{"formula": "beta-Ga2O3", "sg": "C2/m", "case": "W on Ga's site, charge +1, spin 1, on the Ga site with 6 O at a mean 2.00 Å, about C1 symmetry, nucleus: Ga with 4 O at 1.83 to 1.85 Å, 3.38 Å from the atom with the most spin", "xc": "HSE06", "e²qQ/h for ⁶⁹Ga [MHz]": 15.4, "η_EFG": 0.40, "spin-up minus spin-down electron count in the atom's Voronoi cell [electrons]": 0.006, "s contribution to the site's PAW-sphere spin magnetisation [electrons]": 0.004, "p contribution to the site's PAW-sphere spin magnetisation [electrons]": 0.003, "d-orbital spin population in the atom's PAW sphere [electrons]": 0.001}
{"formula": "niobium monocarbide", "sg": "Fm-3m", "case": "one F atom captured by the C monovacancy, F coordinated by 6 Nb and 12 C, vacancy formation energy included, F from HF releasing H2, removed C referenced to elemental C", "xc": "PBEsol on rescaled r²SCAN geometries", "remark": "not checked against measurements; the defect's cell may have distorted, which slightly raises its energy", "dissolution energy neglecting zero-point vibrations [eV]": 0.67, "solution energy with zero-point vibrational energy (ZPVE) evaluated at the r2SCAN level [eV]": 0.59}